| Compound | Symmetry | Functional | Result |
|---|---|---|---|
| AcCoC2 | P4_1 | r²SCAN | E_f -0.18 eV/atom |
| AlZr2S4 | Fd-3m | r²SCAN | shear modulus 29 GPa; Young modulus 79 GPa |